PBE+D3(BJ) gives Mg2ZnCl6 (C2/m, No. 12) an E_form of -1.75 eV/atom.